DFT results

bare TiN(100), TiBr4 adsorbed, 1.16 nm² cell / r2SCAN+rVV10 (remark: not checked against measurements) / molecular adsorption energy (negative if bound) -4.35 eV